## bare (0001) face of low quartz (SiO$_2$) terminated by siloxane groups, reaction SiH2(NEt2)2 → SiH2(NEt2)* + NEt2* (dissociative adsorption), A$_{cell}$ = 1.44 nm²
r2SCAN+rVV10 results
remark: another bond may react more easily; may be largely strain
d(Si–O) of the new bond in the product: 1.66 Å
d(N–Si) of the new bond in the product: 1.72 Å

## amorphous Si$_3$N$_4$ surface terminated with 4.3 NH$_2$ and 4.3 NH per nm², etch step (*N)2Si(OH)2 + H2O(g) → (*N)Si(OH)3 + *NH (H2O breaking the Si-N back bond, with a neighbouring group of the surface as the proton's relay; once the site has reacted with 1 H2O), cleavage of the 1.74 Å bond of the Si initially coordinated by O at 1.65 and 1.66 Å and N at 1.74 and 1.74 Å, cell area 1.16 nm²
r2SCAN+rVV10 results
remark: its edge-sharing tetrahedra may be unusually reactive; one patch of a glass that a learned potential made; one site of one small amorphous model; the surface is metastable, as it has a lower form
d(Si–O) of the new bond in the product: 1.63 Å
d(N–H), shorter of the two new bonds, product: 1.01 Å
length of the new N-H bond in the product, longer of two: 1.02 Å

## α-Al$_2$O$_3$(0001) bearing 15.3 bridging OH per nm² (hydroxylated), reaction O-H* + SiBr4 → O-SiBr3* + HBr (first ligand exchange), A$_{cell}$ = 1.37 nm²
r2SCAN+rVV10 results
d(Si–O) of the new bond in the product: 1.58 Å

## slab of Si$_{0.5}$Ge$_{0.5}$(100) with OH and H bonded to the Si and Ge atoms of each dimer, respectively, on alternating sides of the row, etch step (*Ge)2(*GeH)Si(OH) + H2O(g) + H2O(g) → (*Ge)(*GeH)Si(OH)2 + *GeH + H2O(g) (H2O breaking the Si-Ge back bond, with a second H2O as the proton's relay), central Si with r(Si–O) = 1.66 Å and r(Si–Ge) = 2.39, 2.39, 2.46 Å before reaction, scissile bond 2.39 Å, A$_{cell}$ = 1.22 nm²
r2SCAN+rVV10 results
remark: one random arrangement of the alloy
d(Si–O) of the new bond in the product: 1.65 Å
d(Ge–H) of the new bond in the product: 1.54 Å